DFT results

We ran r2SCAN+rVV10 on the ligand transfer F* + SiCl4 → Cl* + SiFCl3, which hands Cl to a top Si atom (originally bonded to 3 O and 1 F) on (101) surface of α-cristobalite SiO$_{2}$ with 4.9 F/nm² (1.63 nm² supercell) and found that its Bader charge of the reacting F atom at the transition state is -0.90 e and its Bader charge of the reacting Cl atom at the transition state is -0.72 e.
We ran r2SCAN+SOC + Boltzmann transport with a constant relaxation time on monoclinic intermetallic WAl$_{4}$ (space group Cm) (geometry optimized at the r²SCAN level, axis convention c < a < b) (remark: the same calculation in r2SCAN missed its lab check on Hall coefficients for a constant mean free path; the mean Hall coefficient's sign depends on the scattering that is assumed; so anisotropic that a polycrystal's value can lie far from the mean) and found that its orientationally averaged weak-field ordinary Hall coefficient at 295 K is -4.02 ×10⁻¹⁰ m³/C.
When the reaction O-H* + RuCp2 → O-Ru(C5H5)* + CpH (RuCp2 = bis(cyclopentadienyl)ruthenium) on a-TiO$_{2}$ with a surface OH coverage of 4.1 per nm² (surface cell area 1.46 nm²) is calculated with optB88-vdW//r2SCAN+rVV10 (remark: r2SCAN+rVV10 missed its lab check on barriers; one patch of a glass that a learned potential made), the ΔE‡ (from the adsorbed state) is 1.44 eV and the E$_{TS}$ − E(separated reactants) is 0.25 eV.
When an In atom (bonded to 6 O; 2.89 Å from the defect) at an O vacancy (charge 0; the missing O was bonded to 2 In, 1 Ga and 1 Zn; nearest metals Ga at 1.4 Å, Zn at 1.6 Å, In at 2.5 Å, In at 2.9 Å and Ga at 3.1 Å) in amorphous InGaZnO4 of low density (5.53 g/cm³) is calculated with LAK on r2SCAN geometries (remark: such values missed their lab check, which had only other elements; a learned potential made the glass), the nuclear quadrupole interaction constant C_Q(¹¹⁵In) is 237 MHz.